crystal, space group, method, unscreened plasma energy of free electrons [eV], least unscreened plasma energy over polarisations [eV], lowest plasmon [eV], plasmonic quality −ε1/ε2 at 633 nm, sunlight absorbed by an opaque piece [%], daylight through a 10 nm film [%]
orthorhombic Sr2AgZn3 intermetallic, #44, DFT-r2SCAN, 4.83, 4.07, 10.03, 1.4, 27, 46